Computed values

Compound  Case  Functional  Remark  Infrared intensity per cell for polarization perpendicular to the surface [km/mol]
(101)-oriented alpha-cristobalite SiO₂ with 4.9 Q3 Si-OH surface sites per nm²  band of the bend of OH bonded to Hf and Si (the higher in wavenumber of 2 such; one mode per cell) at the reacting site after the step O-Hf(C5H5)(OH)2* + H2O → O-Hf(OH)3* + CpH (earlier: HfCp(NMe2)3 binds at O-H and loses NMe2 as HNMe2, then H2O replaces the grafted group's NMe2 with OH, releasing HNMe2 (twice)), cell area 1.6 nm²  r²SCAN+rVV10  not checked against measurements; the product may have lower forms  220